Computed values

Zr4AlN2 [P63/mmc]; r²SCAN; energy relative to competing phases 103 meV per atom; atomization energy per atom 6.37 eV/atom; density of states at the Fermi level 0.40 per eV per atom
AlOs2Tb2 [Immm, orthorhombic]; r²SCAN; energy relative to competing phases 15 meV per atom
perovskite MoCaO3; r2SCAN+U; energy relative to competing phases -17 meV per atom